Calculated properties

clean Au(111), reaction SiH2Cl2 → SiH2Cl* + Cl* (dissociative adsorption), 1.16 nm² supercell / r²SCAN+rVV10 / R(Si-Cl) in the transition-state geometry, bond broken 2.71 Å / lower bound on ν_imag at the transition state 199 cm^-1
(2×1) Si0.5Ge0.5(100) with one chlorine atom chemisorbed on each atom of the surface dimers, etch step (*Si)GeCl3 → *SiCl + GeCl2(g) (GeCl2 leaving; once the site has reacted with 2 Cl2), at the Ge that starts bonded to Cl at 2.18, Cl at 2.18, Cl at 2.20, Cl at 2.77 and Si at 2.53 Å, whose 2.18 Å bond breaks, whose 2.53 Å bond breaks, 1.22 nm² cell / r²SCAN+rVV10 (remark: includes the strain of a crowded layer; one random arrangement of the alloy) / Si-Cl distance at the transition state (a bond that the reaction forms) 2.43 Å / germanium–chlorine separation in the transition state for the bond that breaks 2.62 Å / germanium–silicon separation in the transition state for the bond that breaks 2.54 Å
clean Pt(111), reaction SiH2Cl* → SiH2* + Cl* (further dissociation; following SiH2Cl2 → SiH2Cl* + Cl*; the grafted Si is bonded to one Pt of the surface), 1.07 nm² supercell / r²SCAN+rVV10 (remark: its electronic state is in doubt) / R(Si-Cl) in the transition-state geometry, bond broken 2.74 Å / lower bound on ν_imag at the transition state 99 cm^-1